With LAK on r²SCAN geometries, we obtain for a Ga atom (neighbours O at 1.81, 1.81 and 1.85 Å; H at 1.65 Å; nearest metal In at 2.95 Å; 1.65 Å from the defect) at an O vacancy holding one H (charge -1; as H on metal; the missing O was bonded to 2 In and 1 Ga; nearest metals Ga at 1.9 Å, In at 2.0 Å, In at 3.1 Å, Zn at 3.1 Å and In at 3.8 Å) in low-density a-InGaZnO4 model with ρ = 4.75 g·cm⁻³ (remark: such values missed their lab check; a learned potential made the glass; it may ionize in a larger cell; metals trap two of the electrons, and in HSE06 such forms are almost never as stable as charge +1) a quadrupole coupling C_Q of ⁷¹Ga of 13.2 MHz and a field-gradient asymmetry η of 0.22.
Calculations on a Ga atom (bonded to 4 O; 3.50 Å from the defect) at interstitial H (charge -1; as a hydroxyl; nearest metals Ga at 2.3 Å, Ga at 2.4 Å, Ga at 2.4 Å, Ga at 2.9 Å and Ga at 3.0 Å) in amorphous ternary oxide containing gallium and zinc in a mole ratio of 5 to 1 with HSE06 on r²SCAN geometries (remark: such values missed their lab check; a learned potential made the glass; metals trap two of the electrons, and in HSE06 such forms are almost never as stable as charge +1) yield a quadrupole coupling C_Q of ⁷¹Ga of 34.9 MHz.
With DFT-r2SCAN, we obtain for a Ga atom (bonded to 4 O; 3.63 Å from the defect) at an O vacancy (charge 0; the missing O was bonded to 1 In, 1 Ga and 2 Zn; nearest metals Ga at 1.4 Å, Zn at 1.4 Å, In at 2.5 Å, Zn at 2.7 Å and Zn at 3.4 Å) in In-Ga-Zn oxide (amorphous, 1:3:2 metal atomic ratio) (remark: such values missed their lab check; a learned potential made the glass; the sign means little, as η is near 1) a quadrupole coupling C_Q of ⁷¹Ga of 12.9 MHz and a field-gradient asymmetry η of 0.98.
Calculations on a Ga atom (with a share of the trapped electrons; neighbours O at 1.90, 1.92 and 1.95 Å; nearest metal Ga at 2.51 Å; 1.22 Å from the defect) at an O vacancy (charge 0; the missing O was bonded to 3 Ga; nearest metals Ga at 1.2 Å, Ga at 1.9 Å, Ga at 2.5 Å, Ga at 3.3 Å and Ga at 3.4 Å) in Ga2O3 in the amorphous state with HSE06 on r²SCAN geometries (remark: such values missed their lab check; a learned potential made the glass; includes a lasting rearrangement of the glass) yield a quadrupole coupling C_Q of ⁷¹Ga of -20.2 MHz and a field-gradient asymmetry η of 0.68.
Calculations on a Ga atom (bonded to 4 O; 2.92 Å from the defect) at interstitial H (charge -1; as H on metal; nearest metals In at 1.7 Å, Ga at 2.9 Å, In at 3.0 Å, In at 3.4 Å and In at 3.4 Å) in In-Ga-Zn oxide (amorphous, 3:1:2 metal atomic ratio) with HSE06 on r²SCAN geometries (remark: such values missed their lab check; a learned potential made the glass; usually not the lowest form at this charge; the sign means little, as η is near 1) yield a quadrupole coupling C_Q of ⁷¹Ga of -10.1 MHz.
Calculations on a Ga atom (bonded to 4 O; 2.61 Å from the defect) at interstitial H (charge +1; as a hydroxyl; nearest metals In at 2.3 Å, Ga at 2.6 Å, In at 2.6 Å, In at 2.7 Å and Ga at 2.9 Å) in amorphous In-Ga-Zn oxide (In:Ga:Zn = 2:2:1) with HSE06 on r²SCAN geometries (remark: such values missed their lab check; a learned potential made the glass) yield a quadrupole coupling C_Q of ⁷¹Ga of 12.3 MHz.